DFT results

Calculations on a (101̄0)-oriented film of aluminum nitride (AlN) (thickness of about 8 Å, with substitution of the outermost Al by In) with HSE06@PBE yield a computed lowest direct band-gap energy E_dir of 1.567 eV.